First-principles data

| Crystal | Space group | System | Theory | Remark | Result |
|---|---|---|---|---|---|
| PtCuGaZn | F-43m | - | mBEEF | - | density of states within about 0.2 eV of the Fermi level 0.264 states/eV per atom; mean Fermi velocity 11.82 10⁵ m/s |
| TiPtS₂Te₂ | P2/m | - | r²SCAN+D3(BJ) | - | density of states within about 0.2 eV of the Fermi level 0.246 states/eV per atom |
| Ru₂PtCu₄Al₃ | P3m1 | - | GGA-PBEsol | - | density of states within about 0.2 eV of the Fermi level 0.750 states/eV per atom |
| Ti3Co2Cu2 | I4/mmm | - | AM05 | - | density of states within about 0.2 eV of the Fermi level 0.868 states/eV per atom; spin polarisation near the Fermi level -30.27 %; largest spin moment on one atom 0.378 μB |
| NbNi₂Al | P4/mmm | - | HSE12s | - | density of states within about 0.2 eV of the Fermi level 0.430 states/eV per atom |
| URhIn | P-62m | +1.5% biaxial strain in the (0001) plane | HSE | - | density of states within about 0.2 eV of the Fermi level 0.611 states/eV per atom; spin polarisation near the Fermi level 8.25 %; largest spin moment on one atom 2.070 μB |
| Ta₅W₄Ni | P4/mmm | - | GGA-PBEsol | - | density of states within about 0.2 eV of the Fermi level 0.833 states/eV per atom; shear modulus (Hill average) 76.22 GPa; Young's modulus (Hill average) 207.7 GPa; elastic constant C11 369.7 GPa; elastic constant C12 211.3 GPa; elastic constant C13 182.4 GPa |
| Ba₂Pd₆SiAs | R-3m | - | HSE | - | density of states within about 0.2 eV of the Fermi level 0.371 states/eV per atom; shear modulus (Hill average) 24.15 GPa; Young's modulus (Hill average) 66.45 GPa; elastic constant C11 133.9 GPa; elastic constant C12 70.73 GPa; elastic constant C13 68.31 GPa |
| CoPd₂CuSn₄ | P3m1 | on the lattice of CoAu2CuSn4 | GGA-PBEsol | - | density of states within about 0.2 eV of the Fermi level 0.609 states/eV per atom |
| Pt₅Zn₃ | R-3m | on the lattice of Pt5Au3 | r²SCAN | doubtful | density of states within about 0.2 eV of the Fermi level 0.443 states/eV per atom |
| Ba2AgAuIn | Imm2 | +1.2% uniaxial strain along [010] | r²SCAN | - | density of states within about 0.2 eV of the Fermi level 0.653 states/eV per atom; energy relative to the unstrained cell 0.441 meV/atom; uniaxial stress, positive in tension 0.437 GPa |
| Pt₇Pd | Fm-3m | +2.25% biaxial strain in the (001) plane | GGA-PBEsol | - | density of states within about 0.2 eV of the Fermi level 1.864 states/eV per atom; energy relative to the unstrained cell 10.69 meV/atom; mean in-plane stress, positive in tension 4.604 GPa |
| Sn₃S₂Se₂Te₂ | P3m1 | - | TASK | - | density of states within about 0.2 eV of the Fermi level 0.167 states/eV per atom |
| Ga₈Pb | I4/mmm | - | SOGGA | doubtful | density of states within about 0.2 eV of the Fermi level 0.407 states/eV per atom |
| CuSnBi | R-3m | at 3 GPa | DFT-LDA | doubtful | density of states within about 0.2 eV of the Fermi level 0.358 states/eV per atom |
| KPdF₆ | R-3m | - | GGA-PBEsol | - | density of states within about 0.2 eV of the Fermi level 1.161 states/eV per atom |